Compound	Space group	Case	Functional	Remark	Result
amorphous ZrO$_2$/amorphous SiO$_2$ heterostructure	-	Si atom (bonded to 4 O at 1.57 to 1.73 Å; 2.2 Å from the defect's centre; 1.5 Å into the amorphous SiO2 from the interface) at an O vacancy (charge +2; 3.1 Å into the amorphous SiO2 from the interface) in a stack	HSE06 ΔSCF	atoms' shifts narrowly missed their lab check; one small model of the interface; the frozen core made Si's shifts 12% too large in test molecules; not converged with the cell's size	core-level Si 2p binding-energy shift (relative to the same atom without the defect) 0.30 eV
SiO2 on 4H-SiC(1-100)	-	Si atom (bonded to 3 O at 1.62 to 1.69 Å and 1 Si at 2.48 Å; 1.2 Å from the defect's centre; 3.7 Å into the amorphous SiO2 from the interface) at an O vacancy (charge 0; 2.6 Å into the amorphous SiO2 from the interface) in a stack	HSE06 ΔSCF	atoms' shifts narrowly missed their lab check; one small model of the interface; the frozen core made Si's shifts 12% too large in test molecules	core-level Si 2p binding-energy shift (relative to the same atom without the defect) -0.74 eV
HfO2/SiO2 on Si0.75Ge0.25(001) strained to Si	-	Si atom (bonded to 1 O at 1.63 Å, 1 S at 1.99 Å and 2 Ge at 2.45 to 2.46 Å; bonded to the added S; 0.1 Å into the Si0.75Ge0.25 from the Si0.75Ge0.25/SiO2 interface at the channel's lower face) at a Si dangling bond (backed by two Ge and one O) with added S (charge 0; spin moment 1 μB; 0.8 Å into the amorphous SiO2 from the Si0.75Ge0.25/SiO2 interface at the channel's lower face) in a stack	HSE06 ΔSCF	atoms' shifts narrowly missed their lab check; one small model of the interface; the alloy is an ordered stand-in; the mean of any spin-split line; includes a move of the unpaired electrons, which photoemission may not show; the frozen core made Si's shifts 12% too large in test molecules	core-level Si 2p binding-energy shift (relative to the mean line inside the Si0.75Ge0.25 without the defect) 0.53 eV
GaN/Si$_3$N$_4$ heterostructure formed on the polar surfaces of GaN	-	Si atom (bonded to 3 N at 1.73 to 1.77 Å and 1 Si at 2.38 Å; 1.4 Å from the defect's centre; 5.7 Å into the amorphous Si3N4 from the interface at the N face (000-1) of GaN) at an N vacancy (charge +1; 5.3 Å into the amorphous Si3N4 from the interface at the N face (000-1) of GaN) in a stack	HSE06 ΔSCF	atoms' shifts narrowly missed their lab check; one small model of the interface; includes a wider rearrangement of the stack; atoms move off their sites; a bond of the stack has broken; the frozen core made Si's shifts 12% too large in test molecules	core-level Si 2p binding-energy shift (relative to the same atom without the defect) -0.33 eV
Si$_{0.75}$Ge$_{0.25}$(001)/SiO$_2$ heterostructure with the Si$_{0.75}$Ge$_{0.25}$ epitaxially strained to Si	-	Si atom (bonded to 3 Si at 2.35 to 2.54 Å; 2.1 Å from the defect's centre; 6.2 Å into the Si0.75Ge0.25 from the interface) at a Ge vacancy (charge 0; 7.7 Å into the Si0.75Ge0.25 from the interface) in a stack	HSE06 ΔSCF	atoms' shifts narrowly missed their lab check; one small model of the interface; the alloy is an ordered stand-in; the frozen core made Si's shifts 12% too large in test molecules	core-level Si 2p binding-energy shift (relative to the mean line inside the Si0.75Ge0.25 without the defect) 0.01 eV
SiO2 on Si(001) (model 3)	-	Si atom (bonded to 4 Si at 2.31 to 2.36 Å; 2.4 Å from the defect's centre; 4.8 Å into the Si from the interface) at a Si vacancy (charge +1; spin moment 1 μB; 3.4 Å into the Si from the interface) in a stack	r2SCAN ΔSCF on HSE06 geometries	atoms' shifts narrowly missed their lab check; one small model of the interface; the mean of any spin-split line; atoms move off their sites; the defect has rebonded away from its first site; the frozen core made Si's shifts 12% too large in test molecules	core-level Si 2p binding-energy shift (relative to the same atom without the defect) 0.23 eV
Si2N2O	Cmc21	Cu on Si's site, charge -3, atom: Si with 1 O at 1.55 Å and 3 N at 1.77 to 1.78 Å, 3.1 Å from the defect	HSE06 ΔSCF on r2SCAN geometries	such values missed their lab check; the frozen core may make Si's shifts 10 to 20% too large	core-level Si 2p binding-energy shift (relative to the perfect crystal) -2.83 eV
Si(001)–HfO$_2$ interface	-	Si atom (bonded to 3 Si at 2.33 to 2.47 Å; 3.8 Å from the defect's centre; 4.3 Å into the Si from the interface) at a Si vacancy (charge 0; 4.6 Å into the Si from the interface) in a stack	HSE06 ΔSCF	atoms' shifts narrowly missed their lab check; one small model of the interface; atoms move off their sites; the defect has rebonded away from its first site; the frozen core made Si's shifts 12% too large in test molecules	core-level Si 2p binding-energy shift (relative to the same atom without the defect) 0.47 eV
4H-SiC	P63mc	Ti on Si's site next to interstitial H, 4H polytype, charge -1, on the Si site with 4 C at 1.88 to 1.89 Å, atom: Si with 4 C at 1.86 to 1.92 Å, 1.9 Å from the defect	PBEsol ΔSCF on r2SCAN geometries	such values missed their lab check; the frozen core may make Si's shifts 10 to 20% too large	core-level Si 2p binding-energy shift (relative to the same site in the perfect crystal) -0.45 eV; core-level Si 2p binding-energy shift (relative to the mean over Si's sites in the perfect crystal) -0.47 eV
HfO$_2$/SiO$_2$ on (001) Si$_{0.5}$Ge$_{0.5}$ coherently strained to silicon	-	Si atom (bonded to 1 O at 1.68 Å, 2 Si at 2.39 to 2.48 Å and 1 Ge at 2.47 Å; 1.3 Å from the defect's centre; 0.3 Å into the Si0.5Ge0.5 from the Si0.5Ge0.5/SiO2 interface at the channel's upper face) at an O vacancy (charge 0; 0.1 Å into the amorphous SiO2 from the Si0.5Ge0.5/SiO2 interface at the channel's upper face) in a stack	HSE06 ΔSCF	atoms' shifts narrowly missed their lab check; one small model of the interface; the alloy is an ordered stand-in; the frozen core made Si's shifts 12% too large in test molecules	core-level Si 2p binding-energy shift (relative to the mean line inside the Si0.5Ge0.5 without the defect) 1.30 eV
ZrO$_2$/SiO$_2$/(001) Si heterostructure	-	Si atom (bonded to 3 O at 1.62 to 1.66 Å and 1 Si at 2.51 Å; 1.2 Å from the defect's centre; 2.5 Å into the amorphous SiO2 from the Si/SiO2 interface at the channel's upper face) at an O vacancy (charge 0; 2.2 Å into the amorphous SiO2 from the Si/SiO2 interface at the channel's upper face) in a stack	PBEsol ΔSCF on HSE06 geometries	atoms' shifts narrowly missed their lab check; one small model of the interface; the frozen core made Si's shifts 12% too large in test molecules	core-level Si 2p binding-energy shift (relative to the same atom without the defect) -0.67 eV; initial-state part of the Si 2p shift (relative to the same atom without the defect) -0.12 eV; final-state (screening) part of the Si 2p shift (relative to the same atom without the defect) -0.55 eV
Si(001)–Si$_4$O$_5$N$_2$ interface	-	Si atom (bonded to 1 O at 1.61 Å, 2 N at 1.74 to 1.76 Å and 1 Cl at 2.04 Å; bonded to the added Cl; 1.8 Å into the amorphous Si4O5N2 from the interface) at a Si dangling bond (backed by two N and one O) with added Cl (charge 0; 2.3 Å into the amorphous Si4O5N2 from the interface) in a stack	r2SCAN ΔSCF on HSE06 geometries	atoms' shifts narrowly missed their lab check; one small model of the interface; the frozen core made Si's shifts 12% too large in test molecules	core-level Si 2p binding-energy shift (relative to the same atom without the defect) 0.74 eV
gallium nitride (GaN)	-	aluminum–silicon complex (Al$_{Ga}$–Si$_{Ga}$), charge +1, atom: Si with 4 N at 1.78 to 1.79 Å, part of the defect	PBEsol ΔSCF on r2SCAN geometries	such values missed their lab check; the frozen core may make Si's shifts 10 to 20% too large	core-level Si 2p binding-energy shift (relative to Si on Ga's site at charge +1) 0.02 eV
interface model of monoclinic HfO$_2$(001) on a-SiO$_2$	-	Si atom (bonded to 4 O at 1.59 to 1.81 Å; 3.5 Å from the defect's centre; 1.8 Å into the amorphous SiO2 from the interface) at an O vacancy with added 2 H (charge +4; 0.5 Å into the amorphous SiO2 from the interface) in a stack	PBEsol ΔSCF on HSE06 geometries	atoms' shifts narrowly missed their lab check; one small model of the interface; atoms move off their sites; the passivant doesn't stay bonded at the defect; the frozen core made Si's shifts 12% too large in test molecules	core-level Si 2p binding-energy shift (relative to the mean line inside the amorphous SiO2 without the defect) 1.49 eV; initial-state part of the Si 2p shift (relative to the mean line inside the amorphous SiO2 without the defect) 2.02 eV; final-state (screening) part of the Si 2p shift (relative to the mean line inside the amorphous SiO2 without the defect) -0.53 eV
Si(001)–Si$_2$N$_2$O interface	-	Si atom (bonded to 3 O at 1.63 to 1.66 Å and 1 Si at 2.47 Å; 1.4 Å from the defect's centre; 1.3 Å into the amorphous Si2N2O from the interface) at an O vacancy (charge 0; 0.1 Å into the Si from the interface) in a stack	HSE06 ΔSCF	atoms' shifts narrowly missed their lab check; one small model of the interface; the frozen core made Si's shifts 12% too large in test molecules	core-level Si 2p binding-energy shift (relative to the same atom without the defect) -0.80 eV
aluminum nitride (AlN)	-	gallium–silicon complex (Ga$_{Al}$–Si$_{Al}$), charge +1, atom: Si with 4 N at 1.77 to 1.78 Å, part of the defect	HSE06 ΔSCF on r2SCAN geometries	such values missed their lab check; the frozen core may make Si's shifts 10 to 20% too large	core-level Si 2p binding-energy shift (relative to Si on Al's site at charge +1) -0.05 eV
hexagonal La2O3	P-3m1	F on O's site next to Si on La's site, charge +2, on the O site with 6 La at 2.73 Å, atom: Si with 4 O at 1.65 to 1.68 Å, part of the defect	PBEsol ΔSCF on r2SCAN geometries	such values missed their lab check; the frozen core may make Si's shifts 10 to 20% too large	core-level Si 2p binding-energy shift (relative to Si on La's site at charge +1) 0.09 eV
hexagonal boron nitride	-	silicon–silicon complex (Si$_{B}$–Si$_{B}$), at the measured lattice, charge 0, atom: Si with 4 N at 1.64 to 1.95 Å, part of the defect	r2SCAN ΔSCF	such values missed their lab check; the frozen core may make Si's shifts 10 to 20% too large	core-level Si 2p binding-energy shift (relative to Si on B's site at charge +1) -0.78 eV; initial-state part of the Si 2p shift (relative to Si on B's site at charge +1) -0.73 eV; final-state (screening) part of the Si 2p shift (relative to Si on B's site at charge +1) -0.05 eV
amorphous SiO2 on amorphous InGaZnO4 (model 2)	-	Si atom (bonded to 3 O at 1.63 to 1.65 Å and 1 Si at 2.37 Å; 1.4 Å from the defect's centre; 5.6 Å into the amorphous SiO2 from the interface) at an O vacancy (charge 0; 5.7 Å into the amorphous SiO2 from the interface) in a stack	HSE06 ΔSCF	atoms' shifts narrowly missed their lab check; one small model of the interface; the frozen core made Si's shifts 12% too large in test molecules	core-level Si 2p binding-energy shift (relative to the mean line inside the amorphous SiO2 without the defect) -0.38 eV
amorphous Al$_2$O$_3$/amorphous SiO$_2$ heterostructure	-	Si atom (bonded to 4 O at 1.59 to 1.83 Å; 2.3 Å from the defect's centre; 2.2 Å into the amorphous SiO2 from the interface) at an O vacancy (charge +2; 3.1 Å into the amorphous SiO2 from the interface) in a stack	HSE06 ΔSCF	atoms' shifts narrowly missed their lab check; one small model of the interface; atoms move off their sites; the frozen core made Si's shifts 12% too large in test molecules; not converged with the cell's size	core-level Si 2p binding-energy shift (relative to the same atom without the defect) 1.83 eV
HfO$_2$/SiO$_2$/(001) Si heterostructure	-	Si atom (bonded to 1 H at 1.50 Å, 2 O at 1.63 to 1.65 Å and 1 Si at 2.41 Å; bonded to the added H; 0.4 Å into the amorphous SiO2 from the Si/SiO2 interface at the channel's upper face) at interstitial H (charge -1; 1.4 Å into the amorphous SiO2 from the Si/SiO2 interface at the channel's upper face) in a stack	r2SCAN ΔSCF on HSE06 geometries	atoms' shifts narrowly missed their lab check; one small model of the interface; the frozen core made Si's shifts 12% too large in test molecules; includes this model's interface dipole	core-level Si 2p binding-energy shift (relative to the mean line inside the Si without the defect) 1.73 eV
Hf$_{0.5}$Zr$_{0.5}$O$_2$/SiO$_2$/(001) Si heterostructure	-	Si atom (bonded to 4 O at 1.57 to 1.70 Å; 3.5 Å from the defect's centre; 0.9 Å into the amorphous Hf0.5Zr0.5O2 from the SiO2/Hf0.5Zr0.5O2 interface nearest the channel's lower face) at an O vacancy (charge +2; 2.3 Å into the amorphous SiO2 from the SiO2/Hf0.5Zr0.5O2 interface nearest the channel's lower face) in a stack	HSE06 ΔSCF	atoms' shifts narrowly missed their lab check; one small model of the interface; includes a wider rearrangement of the stack; atoms move off their sites; the frozen core made Si's shifts 12% too large in test molecules	core-level Si 2p binding-energy shift (relative to the same atom without the defect) -0.25 eV
amorphous Hf$_{0.5}$Zr$_{0.5}$O$_2$/amorphous SiO$_2$ heterostructure	-	Si atom (bonded to 4 O at 1.60 to 1.65 Å; 3.4 Å from the defect's centre; 2.3 Å into the amorphous SiO2 from the interface) at interstitial H (charge +1; 2.0 Å into the amorphous SiO2 from the interface) in a stack	PBEsol ΔSCF on HSE06 geometries	atoms' shifts narrowly missed their lab check; one small model of the interface; the frozen core made Si's shifts 12% too large in test molecules; not converged with the cell's size	core-level Si 2p binding-energy shift (relative to the mean line inside the amorphous SiO2 without the defect) 0.10 eV; initial-state part of the Si 2p shift (relative to the mean line inside the amorphous SiO2 without the defect) 0.34 eV
Al$_{0.25}$Ga$_{0.75}$N/Si$_3$N$_4$ heterostructure formed on the polar surfaces of Al$_{0.25}$Ga$_{0.75}$N	-	Si atom (bonded to 4 N at 1.64 to 1.81 Å; 1.6 Å from the defect's centre; 4.3 Å into the amorphous Si3N4 from the interface at the N face (000-1) of Al0.25Ga0.75N) at an N dangling bond (backed by two Si) (charge -1; 3.5 Å into the amorphous Si3N4 from the interface at the N face (000-1) of Al0.25Ga0.75N) in a stack	PBEsol ΔSCF on HSE06 geometries	atoms' shifts narrowly missed their lab check; one small model of the interface; the frozen core made Si's shifts 12% too large in test molecules	core-level Si 2p binding-energy shift (relative to the mean line inside the amorphous Si3N4 without the defect) -0.96 eV; initial-state part of the Si 2p shift (relative to the mean line inside the amorphous Si3N4 without the defect) -0.97 eV; final-state (screening) part of the Si 2p shift (relative to the mean line inside the amorphous Si3N4 without the defect) 0.01 eV
bixbyite yttrium oxide	-	silicon–hydrogen complex (Si$_{Y}$–H$_{i}$), charge 0, on the Y site with 6 O at 2.28 Å, atom: Si with 1 H at 1.45 Å and 3 O at 1.68 Å, part of the defect	HSE06 ΔSCF on r2SCAN geometries	such values missed their lab check; the frozen core may make Si's shifts 10 to 20% too large	core-level Si 2p binding-energy shift (relative to Si on Y's site at charge +1) -0.80 eV
Si(001)–Si$_3$N$_4$ interface	-	Si atom (bonded to 1 H at 1.48 Å, 2 N at 1.73 to 1.75 Å and 1 Si at 2.41 Å; bonded to the added H; 0.2 Å into the amorphous Si3N4 from the interface) at interstitial H (charge -1; 0.8 Å into the Si from the interface) in a stack	r2SCAN ΔSCF on HSE06 geometries	atoms' shifts narrowly missed their lab check; one small model of the interface; the frozen core made Si's shifts 12% too large in test molecules; includes this model's interface dipole	core-level Si 2p binding-energy shift (relative to the mean line inside the Si without the defect) 0.68 eV
Si$_{0.5}$Ge$_{0.5}$ biaxially strained to match the underlying Si(001) substrate	-	Si atom (bonded to 3 Si at 2.36 to 2.60 Å and 1 Ge at 2.41 Å; 2.1 Å from the defect's centre; 0.5 Å into the Si from the interface) at a Ge vacancy (charge -2; 0.7 Å into the Si0.5Ge0.5 from the interface) in a stack	PBEsol ΔSCF on HSE06 geometries	atoms' shifts narrowly missed their lab check; one small model of the interface; the frozen core made Si's shifts 12% too large in test molecules	core-level Si 2p binding-energy shift (relative to the same atom without the defect) -0.65 eV; initial-state part of the Si 2p shift (relative to the same atom without the defect) -0.49 eV; final-state (screening) part of the Si 2p shift (relative to the same atom without the defect) -0.16 eV
zinc-blende AlAs	F-43m	C on As's site next to Si on Al's site, charge 0, atom: Si with 1 C at 1.90 Å and 3 As at 2.45 Å, part of the defect	r2SCAN ΔSCF	such values missed their lab check; one k-point can split like atoms by about 0.3 eV; the frozen core may make Si's shifts 10 to 20% too large	core-level Si 2p binding-energy shift (relative to Si on Al's site at charge +1) -0.26 eV; initial-state part of the Si 2p shift (relative to Si on Al's site at charge +1) -0.35 eV; final-state (screening) part of the Si 2p shift (relative to Si on Al's site at charge +1) 0.09 eV
zinc-blende GaP	F-43m	N on P's site next to Si on Ga's site, charge -1, atom: Si with 1 N at 1.72 Å, 2 P at 2.41 Å and 1 Ga at 2.48 Å, part of the defect	r2SCAN ΔSCF	such values missed their lab check; one k-point can split like atoms by about 0.3 eV; the frozen core may make Si's shifts 10 to 20% too large	core-level Si 2p binding-energy shift (relative to Si on Ga's site at charge +1) -1.21 eV; initial-state part of the Si 2p shift (relative to Si on Ga's site at charge +1) -1.22 eV; final-state (screening) part of the Si 2p shift (relative to Si on Ga's site at charge +1) 0.01 eV
α-quartz germanium dioxide	-	hafnium–silicon complex (Hf$_{Ge}$–Si$_{Ge}$), charge 0, atom: Si with 4 O at 1.61 to 1.64 Å, part of the defect	r2SCAN ΔSCF	such values missed their lab check; the frozen core may make Si's shifts 10 to 20% too large	core-level Si 2p binding-energy shift (relative to Si on Ge's site at charge 0) -0.26 eV; initial-state part of the Si 2p shift (relative to Si on Ge's site at charge 0) -0.24 eV; final-state (screening) part of the Si 2p shift (relative to Si on Ge's site at charge 0) -0.02 eV
alpha-alumina	R-3c	carbon–silicon complex (C$_{O}$–Si$_{Al}$), charge -3, atom: Si with 1 C at 1.70 Å and 2 O at 1.80 Å, part of the defect	HSE06 ΔSCF on r2SCAN geometries	such values missed their lab check; the frozen core may make Si's shifts 10 to 20% too large	core-level Si 2p binding-energy shift (relative to Si on Al's site at charge +1) -6.28 eV